Simulation summary

When a Se vacancy with added N near the interface of amorphous HfO2 on monolayer WSe2 (within 1L WSe<sub>2</sub>, 1.6 Å away from interface no. 1) is calculated with HSE06+D3(BJ) (remark: one site in one model; not checked against measurements), the passivation reaction energy (negative if exothermic) exchanging atoms with N2 molecules (Fermi level at mid-gap of monolayer WSe2) is -2.25 eV and the passivation reaction energy (negative if exothermic) from NH3, releasing 3/2 H2 (Fermi level at mid-gap of monolayer WSe2) is -1.13 eV.

We ran HSE06 on V_O with added N near the a-SiO<sub>2</sub>/a-InGaZnO<sub>4</sub> interface (d<sub>int</sub> = 3.3 Å (in a-InGaZnO<sub>4</sub>, from interface #1)) (remark: one site in one model; includes a wider rearrangement of the stack; a lower structure may be missing; the passivant doesn't stay bonded at the defect; an unsure charge correction; its depth differs with its charge; not checked against measurements) and found that its defect passivation energy, N<sub>2</sub> molecule reference, mid-gap Fermi level of amorphous InGaZnO<sub>4</sub> (negative = energy released) is 1.03 eV and its energy change on passivation from NH<sub>3</sub>, evolving 3/2 H<sub>2</sub>, with the Fermi level at midgap of amorphous InGaZnO<sub>4</sub> (exothermic < 0) is 2.15 eV.